First-principles data

Formula	System	Method	Remark	Result
polar orthorhombic (Pca21) HfO2	(111) film at -2% biaxial strain, uniform polarization reversal with the polar and spacer layers swapping roles	HSE06 on r2SCAN+rVV10 geometries	-	calculated bandgap (at the transition state) 6.49 eV
wurtzite GaN with 8.33% Ca and 8.33% Hf on the cation sublattice	(0001)-oriented film at -2% biaxial strain, single Ga₄₀Ca₄Hf₄N₄₈ special quasirandom structure	HSE06 on r2SCAN+rVV10 geometries	this method missed its lab check	calculated bandgap (counting any defect levels) 3.03 eV
antipolar Pbca phase of ZrO₂	ε_xx = ε_yy = -2% referred to the polar phase's (111) plane, this phase's own lowest-energy orientation	HSE06 on r2SCAN+rVV10 geometries	not checked against measurements	calculated bandgap 5.53 eV
Mg-doped BaTiO₃ perovskite (1 Mg replacing Ba per 8 f.u.)	P4mm phase, no external stress	r2SCAN+rVV10	not checked against measurements	calculated bandgap 2.16 eV